DFT results

Within r2SCAN+SOC, Sc substituting for Nb (next to 4 Mo and 4 Rh) in Nb4Mo3Rh (space group Pmmm) (1 in 16) (remark: doubtful: it includes the strain energy of another functional's geometry) is found to have a substitution energy of -0.33 eV.
Within WC, the neutral point defect Va<sub>Zn</sub> in RbTlZn<sub>2</sub>Sb<sub>2</sub> (rubidium thallium zinc antimonide) (space group P-3m1, No. 164) (simulation box of 24 atoms) (remark: doubtful: the moment doesn't fit the electron count, so bands are partly filled on this k-mesh) is found to have a net spin moment of the cell of 1.034 μB and a largest spin moment on one atom of 0.205 μB.
Within GGA-PBEsol, Ga substituting for Si in Ca5AuSi2 (space group Fmmm) (1 in 8) is found to have a density of states within about 0.4 eV of the Fermi level of 0.614 states/eV per atom.
NaFeO2 (space group Pc) was studied in LDA, where its largest spin moment on one atom equals 3.506 μB. In the lab, NaFeO2 (β, Pna21) shows an ordered moment of 4.2 μB (for Fe, 290 K).
Within SG4, ordered Mg<sub>0.25</sub>Cd<sub>0.25</sub>Zn<sub>0.5</sub>Te (space group Fmm2, No. 42) is found to have a volume of 30.7 Å³ per atom.
A neutral Te vacancy (5-fold site) in BaCaZnTe3 (space group Cmcm) (36-atom cell, from the pure elements) was studied in MS-PBEl (remark: doubtful: it includes the strain energy of another functional's geometry), where its formation energy equals 2.45 eV.
Within GGA-PBEsol, a (010)-oriented slab of Zr-Pt-Zn-Al compound Zr<sub>3</sub>Pt<sub>3</sub>ZnAl<sub>2</sub> (approximately 12 Å in thickness, {10-10}-oriented with respect to the parent hexagonal axes) is found to have a lattice constant a of 3.583 Å, a lattice constant b of 7.130 Å, a mean distance to the nearest neighbour of 2.635 Å and a height between the outermost atoms of 10.51 Å.
Within r2SCAN+rVV10, the point defect Ge<sub>C</sub> in CV<sub>2</sub> (space group P-3m1, No. 164) (1-in-9 replacement) is found to have a substitution energy of 4.91 eV.
Within r²SCAN, the (001) surface of IrCo6Ni5 (space group Immm) (10.4 Å film) is found to have a surface energy of 2.49 J/m².
Within HSE, the Ir-Co-Al compound IrCo<sub>2</sub>Al<sub>4</sub> (space group R-3m, No. 166) is found to have a density of states within about 0.2 eV of the Fermi level of 0.469 states/eV per atom.
Within SG4, the (010) surface of Ga5PAs3Sb (space group Cm) (8.1 Å film) is found to have an electron affinity of 3.90 eV.
The (11-20) surface of InGaO2 (space group R-3m) (9.0 Å film) was studied in TASK, where its electron affinity equals 3.64 eV.
Within r²SCAN, IrSnSe (iridium tin selenide) (space group P2<sub>1</sub>/c, No. 14) is found to have a formation energy of -0.46 eV per atom.
Within r²SCAN, the (101) surface of Y5Cu4Al (space group P4/mmm) (10.1 Å film) is found to have a work function of 3.48 eV.
Within r2SCAN+rVV10, the point defect Mo<sub>Te</sub> in InSiTe<sub>3</sub> (space group P-31m, No. 162) (1-in-18 replacement) (remark: doubtful: the moment doesn't fit the electron count, so bands are partly filled on this k-mesh) is found to have a net spin moment of the cell of 2.25 μB and a largest spin moment on one atom of 1.694 μB.
A neutral Ag vacancy (4-fold site) in BaAg2GaGe (space group P4/nmm) (30-atom cell) was studied in r²SCAN, where its mean outward shift of the defect site's first shell of neighbours equals 0.050 Å and its largest shift of a host atom equals 0.253 Å.